HSE predicts that a Ge vacancy near the pseudomorphic Si0.75Ge0.25/Si(001) interface (0.7 Å from the interface 1 plane, in Si0.75Ge0.25, coordinated to 4 Si) (remark: one site in one model) has a net spin moment (charge state -2) of 0.00 μB and a shortest distance across the vacancy, Si-Si (charge state -2) of 2.54 Å. r2SCAN+rVV10 gives SnS-structured monolayer SnSe (at -2% strain along the armchair axis with the other axis held, in a form with the polar displacement turned along the zigzag axis, on the polar form's lattice) (remark: not checked against measurements) an energy relative to the polar form of 37.33 meV per 4-atom cell. rev-vdW-DF2 gives Cu(hfac)2 adsorbed on Al-terminated θ-CuAl2(001) precovered with 2.7 CH3 per nm² (1.83 nm² cell, hfac: hexafluoroacetylacetonate) (remark: this method missed its lab check on clean surfaces; the surface itself rearranges; it may split as it lands) an adsorption energy (negative if bound) of -6.08 eV and a change in adsorption energy from the clean surface (positive if weaker) of 0.08 eV. r²SCAN gives a Zn atom (bonded to 4 O; 3.60 Å from the defect) at interstitial H (charge -1; as a hydroxyl; nearest metals Zn at 2.4 Å, Zn at 2.5 Å, In at 2.7 Å, In at 2.8 Å and Ga at 3.2 Å) in a-InGaZnO4 obtained at a quenching rate of 270 K ps⁻¹ (remark: not checked against measurements; a learned potential made the glass; metals trap two of the electrons, and in HSE06 such forms are almost never as stable as charge +1; without the cell's charged background, about 0.2 eV higher per unit of positive charge; with the core hole its sign may differ) an initial-state Zn 1s binding-energy shift (relative to its element's mean in the defect-free film) of -0.13 eV and an initial-state Zn 1s binding-energy shift (relative to the same atom without the defect) of -0.14 eV. r²SCAN predicts that an O atom (bonded to 2 In and 1 Ga; to 3 In and 1 Ga without the defect; 3.34 Å from the defect) at an O vacancy holding one H (charge -1; as H on metal; the missing O was bonded to 2 In and 1 Ga; nearest metals Ga at 1.9 Å, In at 2.2 Å, In at 2.5 Å, In at 3.5 Å and In at 3.7 Å) in amorphous indium gallium zinc oxide with an atomic ratio of In:Ga:Zn = 3:1:1 (remark: not checked against measurements; a learned potential made the glass; it may ionize in a larger cell; metals trap two of the electrons, and in HSE06 such forms are almost never as stable as charge +1; without the cell's charged background, about 0.2 eV higher per unit of positive charge; with the core hole its sign may differ) has an initial-state O 1s binding-energy shift (relative to its element's mean in the defect-free film) of 0.32 eV and an initial-state O 1s binding-energy shift (relative to the same atom without the defect) of -0.54 eV. r²SCAN predicts that an O atom (bonded to 2 In, 1 Ga and 1 Zn at 2.00 to 2.13 Å) in amorphous indium gallium zinc oxide with an atomic ratio of In:Ga:Zn = 4:1:1 (sample 4, generated by quenching, no defect introduced) (remark: such values missed their lab check; a learned potential made the glass) has a quadrupole coupling C_Q of ¹⁷O of -1.75 MHz and a field-gradient asymmetry η of 0.49. r²SCAN gives Dy-doped, O-deficient tetragonal Hf0.5Zr0.5O2 (P42/nmc) with Dy on 6.25% of cation sites and compensating vacancies on 1.56% of O sites (zero stress, one Hf15Zr15Dy2O63 special quasirandom structure (SQS)) (remark: the same calculation in r2SCAN+rVV10 missed its lab check) a mean static permittivity (at fixed strain) of 60.6, a lowest principal static permittivity (at fixed strain) of 20.6, a middle principal static permittivity (at fixed strain) of 68.6 and a highest principal static permittivity (at fixed strain) of 92.6. a collision-limit estimate on ωB97M-V//PBE0-D3(BJ) with Lindemann falloff predicts that the gas-phase reaction Ru(hfac)2(CO)2 → Ru(hfac)2(CO) + CO (hfac: hexafluoroacetylacetonate) (remark: not checked against measurements) has a log10 of an upper bound on the rate constant in s⁻¹ (300 °C, in 100 Pa of N2) of 3.0. rev-vdW-DF2 gives SiH3N(CH3)2 adsorbed on Mo(110) (remark: this method missed its lab check on binding energies; some starts fell apart, so it may be short-lived) a harmonic free energy of adsorption at 10 Pa (200 °C) of -1.58 eV, a harmonic free energy of adsorption at 10 Pa (300 °C) of -1.28 eV and a harmonic free energy of adsorption at 10 Pa (400 °C) of -0.98 eV. ωB97X-D3(BJ) gives gaseous Fe(CO)3(CNMe)⁻ (doublet, anion of: tricarbonyl(methyl isocyanide)iron) a shortest Fe-C distance (center to ligand) of 1.780 Å, a longest Fe-C distance (center to ligand) of 1.794 Å, a smallest C-Fe-C angle of 99 degrees and a largest C-Fe-C angle of 122 degrees. r2SCAN+rVV10 predicts that initially clean Si(100)-p(2×2) with buckled dimers after adsorption of 13.5 H atoms per nm² (lateral cell area of 1.18 nm²) (remark: a rebuilt layer, which a real surface needn't reach; from a provisional projection) has a mean ICOHP of the intact back bonds to Si before the modification (lifted surface Si bonded to 3 H of the added atoms) of -5.84 eV and a mean ICOHP of the intact back bonds to Si after the modification (lifted surface Si bonded to 3 H of the added atoms) of -5.49 eV. HSE06 on r2SCAN geometries gives an O atom (bonded to 1 Ga and 2 Zn; 2.92 Å from the defect) at an O vacancy (charge 0; the missing O was bonded to 1 Ga and 3 Zn; nearest metals Zn at 1.4 Å, Zn at 1.6 Å, Zn at 2.0 Å, Ga at 2.5 Å and Zn at 2.9 Å) in amorphous indium gallium zinc oxide with an atomic ratio of In:Ga:Zn = 1:3:6 (remark: such values missed their lab check; a learned potential made the glass) a quadrupole coupling C_Q of ¹⁷O of 5.67 MHz. RPBE//rev-vdW-DF2 gives BBB(a) → B2(a) + B(a) on the Ir(211) facet (remark: the saddle has no imaginary mode on a rigid slab; the surface itself rearranges; the barrier may be too low, as DFT didn't follow the whole path) an activation barrier from the adsorbed reactant of 0.08 eV. RPBE on rescaled r2SCAN geometries (VASP) predicts that Ag on Al's site at the intrinsic stacking fault on (111) in aluminum (Fm-3m) (remark: not checked against measurements) has a segregation energy (on the site nearest the fault plane, negative if bound) of 0.012 eV and a segregation energy (on the lowest site near the fault, negative if bound) of -0.023 eV. r2SCAN on r2SCAN+rVV10 geometries gives the 180° domain wall on (010) in polar orthorhombic (Pca21) Hf0.875Ti0.125O2 (with the tetragonal pattern kept and the polar layers in register, one random arrangement of 216 sites) (remark: not checked against measurements) a wall energy of 257 mJ/m² and a mean barrier for the wall to move one step, held flat (with oxygen staying in its cation tetrahedron) of 90 mJ/m². HSE06 on r2SCAN+rVV10 geometries predicts that tetragonal (P42/nmc) Hf0.5Zr0.5O2 with Pb on 6.25% of the cation sites and compensating vacancies on 3.12% of the O sites (stress-free, one quasi-random Hf15Zr15Pb2O62 cell) (remark: not checked against measurements; the tetragonal cell is distorted, and is tetragonal only on average) has a computed band gap (counting any defect levels) of 4.43 eV. r2SCAN+rVV10 predicts that the band of the skeletal bend at N bonded to two C and Hf (mixed with the skeletal bend at Hf bonded to three N and O; 2 modes per cell) at the reacting site after the step O-H* + Hf(NEtMe)4 → O-Hf(NEtMe)3* + HNEtMe on amorphous SiO2 with a surface OH density of 4.1 nm⁻² (lateral cell size 1.5 nm²) (remark: not checked against measurements; one small patch, and a learned potential made the glass; the product may have lower forms; less sure, as it couples to atoms that were held) has an infrared intensity (per cell, field normal to the surface) of 4.7 km/mol. LDA predicts that antipolar Pbca Hf0.5Zr0.5O2 co-doped with 3.12% Ga and 3.12% Sc on the cation sublattice and charge-compensated by 1.56% vacancies on the O sublattice (zero stress, one Hf15Zr15GaScO63 special quasirandom structure (SQS)) (remark: not checked against measurements) has an energy relative to the polar Pca21 phase of -12.2 meV per formula unit. optB88-vdW//r2SCAN+rVV10 predicts that the reaction Hf(OtBu)4 → C16H35HfO4* + H* (by C-H scission; Hf(OtBu)4 = tetrakis(tert-butoxo)hafnium) at a full inhibitor layer of acetylacetone (enol) (bound by Hacac → C5H7O2* + ½ H2; 2.7 per nm²), less one molecule per cell, on bare W(110) slab (lateral cell area: 1.48 nm²) (remark: not checked against measurements) has a transition-state energy (relative to the separated reactants) of -0.54 eV, a shift of the transition-state energy by the inhibitor (inhibited less uninhibited surface, each at its best site) of 1.81 eV and a reaction energy (from the separated reactants to the adsorbed products) of -1.31 eV. PBEsol on r2SCAN geometries gives W substituting for Ti in amorphous Ti38B25N37 (mean of the per-site values) (remark: not checked against measurements; a learned potential made the glass; sites were chosen for an easy hop of the host's atom) a binding energy to a neighbouring Ti vacancy (positive if they attract) of -0.10 eV. PBEsol (partly with r2SCAN force constants) + T-matrix and Boltzmann transport gives an Al interstitial defect (Al_i) in 4H-silicon carbide (4H host, orientation-averaged, 1×10²⁰ defects per cm³ in charge state +3, scattering by free electrons and holes omitted) (remark: the same calculation in r2SCAN missed its lab check on dopants that give free carriers; the defect's scattering is probably a little low) a lattice thermal conductivity at 200 K of 468 W/(m K), a lattice thermal conductivity at 400 K of 174 W/(m K) and a lattice thermal conductivity at 600 K of 111 W/(m K). HSE06 on r2SCAN geometries predicts that an O atom (bonded to 2 In and 1 Zn; 2.77 Å from the defect) at an O vacancy holding one H (charge +1; as H on metal; the missing O was bonded to 1 In and 2 Zn; nearest metals In at 1.8 Å, Zn at 2.1 Å, Zn at 2.7 Å, In at 3.6 Å and In at 3.6 Å) in amorphous In-Zn oxide (In:Zn = 5:1) (remark: such values missed their lab check; a learned potential made the glass) has a quadrupole coupling C_Q of ¹⁷O of 5.27 MHz. PBE0-D3(BJ)/SMD//B3LYP-D4 gives the aqueous cleavage of the Si-O bond of Si(CH(CH3)2)(OH)2-OSiH3 (a cluster model of a low-k film or a silane's monolayer) by HF2⁻ (1 M etchant, 3 more waters treated explicitly, associative channel) (remark: this method missed its lab check; the change with temperature is unreliable) a log10 of the Eyring rate per bond in s⁻¹ (80 °C, 1 mol/L of etchant) of 1.0. r2SCAN+rVV10 predicts that the reaction B-N + H2 → B-H + H-N of one molecule with one B-N bond in amorphous SiBCN network in which 8% of the atoms are hydrogen (simulation cell Si28B24N54C8H10) (at one 1.4 Å bond picked as typical, with the attacked B bonded to 2 N and 1 C, and the leaving N to 1 H, 1 B and 1 Si at angles of 120° and 123° to the bond, in the product) (remark: the glass is a bond-switching model; the attacked bond doesn't fully break) has a Bader charge of the attacked B of 2.06 e, a Bader charge of the leaving N of -1.69 e, a Bader charge of the molecule's attacking H of -0.65 e and a Bader charge of the transferred H of 0.44 e.